| Formula | Case | Method | Remark | Excess stress per surface transverse to the 5.06 Å cell edge (positive values tensile) [N/m] | Excess shear stress per face along the 5.06 Å cell edge (absolute value) [N/m] |
|---|---|---|---|---|---|
| Pca2_1 ZrO2 (001) slab in vacuum (6 cation layers) | polar c axis, 2 NH3 adsorbed on each surface per 27 Å² cell, surfaces labeled by the as-cut polarization | r2SCAN+rVV10 | not checked against measurements; the film left that phase as it relaxed, and what it became depends on the search | -3.44 | 0.01 |